Q: What does mTASK give for HfTi3CN2 in Imm2?
A: The density of states within about 0.2 eV of the Fermi level is 0.556 states/eV per atom.

Q: What does LDA give for C4GeMoW2 in P3m1, #156 (-0.5% biaxial strain in the (11-20) plane)?
A: The density of states within about 0.2 eV of the Fermi level is 0.537 states/eV per atom.